DFT results

Ir(acac)(CO)2(a) → Ir(acac)(CO)(a) + CO(a) over Ir(211) carrying a preadsorbed B layer of 2.2 per nm², 1.82 nm² cell, acac: acetylacetonate by rev-vdW-DF2 (remark: this method missed its lab check on clean surfaces' barriers) -> forward activation barrier from the adsorbed reactant 0.20 eV, transition-state energy referenced to the vapour-phase reactant -3.32 eV
reaction Rh(CH2CHCHCH2)(Cp)* → Rh(CH2CHCHCH)(Cp)* + H* on Rh(111) precovered with 7.6 CO per nm², in-plane cell area 1.57 nm² by rev-vdW-DF2 (remark: this method missed its lab check on clean surfaces' barriers; an adsorbate's ring lies on the surface, and has nearly left its metal; only an estimate, as no saddle converged) -> forward activation barrier from the adsorbed reactant 0.98 eV
the reaction Mo(cyclo[CCHCHCHCH])(CO)2(NO)* → Mo(CO)2(NO)* + cyclo[CCHCHCHCH]* on Mo(321) by RPBE//rev-vdW-DF2 (remark: an adsorbate's ring lies on the surface, and has nearly left its metal) -> forward activation barrier from the adsorbed reactant 1.10 eV
reaction chd* → cyclo[CH2CHCHCHCHCH]* + H* on Ru(0001) precovered with 11.8 H per nm², 1.02 nm² cell, chd: 1,3-cyclohexadiene by rev-vdW-DF2 (remark: this method missed its lab check on clean surfaces' barriers) -> forward activation barrier from the adsorbed reactant 0.27 eV, E_TS(covered) − E_TS(clean), both relative to the gas phase 0.98 eV